Computed values

According to r2SCAN, FeCo4Ga5 (R-3m) has a ρ_calc of 8.99 g/cc, a ΔE vs. competing phases of 89 meV/atom, a cohesive energy (E_coh) of 3.91 eV/atom and a DOS at E_F of 0.31 per eV per atom.

According to r2SCAN, Hf2CdBi2 (I4/mmm) has a ρ_calc of 11.27 g/cc, a cohesive energy (E_coh) of 3.73 eV/atom and a DOS at E_F of 0.621 per eV per atom.

At the r2SCAN level, orthorhombic TiCoSi (#62) shows a ρ_calc of 5.80 g/cc, a ΔE vs. competing phases of -39 meV/atom, a cohesive energy (E_coh) of 5.44 eV/atom and a DOS at E_F of 0.43 per eV per atom.

According to r2SCAN, Li4Ag4Au (I4/mmm) has a ρ_calc of 7.56 g/cc, a ΔE vs. competing phases of 8 meV/atom, a cohesive energy (E_coh) of 2.60 eV/atom and a DOS at E_F of 0.20 per eV per atom.

At the r2SCAN level, MoFe2B4 (Immm) shows a ρ_calc of 7.11 g/cc, a ΔE vs. competing phases of 30 meV/atom, a cohesive energy (E_coh) of 5.99 eV/atom and a DOS at E_F of 0.31 per eV per atom.

At the r2SCAN+U+rVV10 level, tetragonal CrO(PO4) (#85) shows a ρ_calc of 3.55 g/cc and a ΔE vs. competing phases of 37 meV/atom.

According to r2SCAN+rVV10, tetragonal CdAsP (#92) has a ρ_calc of 4.85 g/cc, a ΔE vs. competing phases of 32 meV/atom and a cohesive energy (E_coh) of 2.77 eV/atom.

At the r2SCAN+rVV10 level, orthorhombic Cd4Te3Se (#25) shows a ρ_calc of 5.74 g/cc, a ΔE vs. competing phases of 8 meV/atom and a cohesive energy (E_coh) of 2.49 eV/atom.

At the r2SCAN level, monoclinic Th2Zr3Ge4 (#14) shows a ρ_calc of 8.64 g/cc, a ΔE vs. competing phases of -38 meV/atom, a cohesive energy (E_coh) of 5.88 eV/atom and a DOS at E_F of 0.66 per eV per atom.

According to r2SCAN, CaTe2O5 (P21/c) has a ρ_calc of 4.56 g/cc, a ΔE vs. competing phases of -15 meV/atom and a cohesive energy (E_coh) of 4.36 eV/atom.

According to r2SCAN0, orthorhombic Sr23MgHf4O32 (#38) has a ρ_calc of 5.33 g/cc and a ΔE vs. competing phases of 51 meV/atom.

According to r2SCAN, Zr4FeCo (I422) has a ρ_calc of 7.08 g/cc, a ΔE vs. competing phases of 81 meV/atom, a cohesive energy (E_coh) of 5.43 eV/atom and a DOS at E_F of 0.75 per eV per atom.

According to r2SCAN, InAlN2 (P21) has a ρ_calc of 5.56 g/cc, a ΔE vs. competing phases of 22 meV/atom and a cohesive energy (E_coh) of 4.74 eV/atom.

According to r2SCAN, rhombohedral LiLaSe2 (#166) has a ρ_calc of 4.83 g/cc, a ΔE vs. competing phases of 31 meV/atom and a cohesive energy (E_coh) of 4.62 eV/atom.

At the r2SCAN+rVV10 level, Mg2Hg3Se5 (I-4m2) shows a ρ_calc of 6.26 g/cc, a ΔE vs. competing phases of 33 meV/atom and a cohesive energy (E_coh) of 2.63 eV/atom.

According to r2SCAN, cubic CsAuCl3 (#221) has a ρ_calc of 5.32 g/cc, a ΔE vs. competing phases of 63 meV/atom, a cohesive energy (E_coh) of 2.81 eV/atom and a DOS at E_F of 0.19 per eV per atom.

At the r2SCAN level, cubic Gd3HgC (#221) shows a ρ_calc of 9.38 g/cc, a ΔE vs. competing phases of 18 meV/atom, a cohesive energy (E_coh) of 4.45 eV/atom and a DOS at E_F of 0.48 per eV per atom.

According to r2SCAN, tetragonal Sr4ZnO5 (#79) has a ρ_calc of 5.19 g/cc, a ΔE vs. competing phases of 117 meV/atom and a cohesive energy (E_coh) of 4.88 eV/atom.

At the r2SCAN level, tetragonal CeThCN (#123) shows a ρ_calc of 9.19 g/cc, a ΔE vs. competing phases of 29 meV/atom, a cohesive energy (E_coh) of 6.61 eV/atom and a DOS at E_F of 0.83 per eV per atom.

At the r2SCAN level, hexagonal Sc2InTe (#194) shows a ρ_calc of 5.40 g/cc, a ΔE vs. competing phases of 145 meV/atom, a cohesive energy (E_coh) of 3.99 eV/atom and a DOS at E_F of 0.67 per eV per atom.

At the r2SCANh level, trigonal HoBi3Si6O18 (#143) (spin-paired calculation) shows a ρ_calc of 5.51 g/cc.

At the r2SCAN+rVV10 level, orthorhombic Ru2Ir (#63) shows a ρ_calc of 16.04 g/cc, a ΔE vs. competing phases of -2 meV/atom, a cohesive energy (E_coh) of 7.05 eV/atom and a DOS at E_F of 0.77 per eV per atom.

According to r2SCAN, tetragonal BaIrGe3 (#107) has a ρ_calc of 8.53 g/cc, a ΔE vs. competing phases of -20 meV/atom, a cohesive energy (E_coh) of 4.72 eV/atom and a DOS at E_F of 0.34 per eV per atom.

According to r2SCAN, hexagonal ErPdSn (#189) (spin-paired calculation) has a ρ_calc of 10.25 g/cc and a DOS at E_F of 0.326 per eV per atom.

At the r2SCAN level, orthorhombic MnFe5Ga4 (#47) shows a ρ_calc of 7.89 g/cc, a ΔE vs. competing phases of 93 meV/atom, a cohesive energy (E_coh) of 3.85 eV/atom and a DOS at E_F of 0.41 per eV per atom.

At the r2SCAN level, Al15RhTi8O40 (Cm) shows a ρ_calc of 3.88 g/cc, a ΔE vs. competing phases of 37 meV/atom and a cohesive energy (E_coh) of 6.47 eV/atom.

At the r2SCAN+rVV10 level, tetragonal AgIn5Te8 (#111) shows a ρ_calc of 5.78 g/cc, a ΔE vs. competing phases of -4 meV/atom and a cohesive energy (E_coh) of 3.00 eV/atom.

According to r2SCAN+rVV10, tetragonal AgInSe2 has a ρ_calc of 5.71 g/cc, a ΔE vs. competing phases of -19 meV/atom and a cohesive energy (E_coh) of 3.29 eV/atom. When it is measured, the density is 5.81 g/cm³ (chalcopyrite, X-ray) and the cohesive energy is 3.122 eV per atom (heat of atomization).

According to r2SCAN+rVV10, Ba5OS4 (I4) has a ρ_calc of 4.53 g/cc, a ΔE vs. competing phases of 62 meV/atom and a cohesive energy (E_coh) of 5.09 eV/atom.

At the r2SCAN level, hexagonal TiS (#187) shows a ρ_calc of 4.45 g/cc, a ΔE vs. competing phases of -124 meV/atom and a DOS at E_F of 0.15 per eV per atom. Measurements on TiS (P63/mmc) find a density of 4.57 g/cm³ (x-ray).

According to r2SCAN+rVV10, GeSiS4 (I-4) has a ρ_calc of 2.81 g/cc, a ΔE vs. competing phases of -1 meV/atom and a cohesive energy (E_coh) of 4.11 eV/atom.

At the r2SCAN level, monoclinic Ti3WMo2B4 (#6) shows a ρ_calc of 8.21 g/cc, a ΔE vs. competing phases of 23 meV/atom, a cohesive energy (E_coh) of 6.51 eV/atom and a DOS at E_F of 0.27 per eV per atom.